Computed values

* Ba9Ca17SnO27 (P3m1): r2SCAN0 calculated density 4.74 g/cm³, formation energy with respect to competing phases 129 meV atom⁻¹
* Sn8Te7S (R3m): r2SCAN+rVV10 bulk elastic modulus 38 GPa
* PdGe64 (R-3m), (0001) surface: r2SCAN surface energy σ 1.17 J/m2
* Mg40 N32 Sr1 Zn7 (Imm2): r2SCANh net spin moment 0.00 μ_B/atom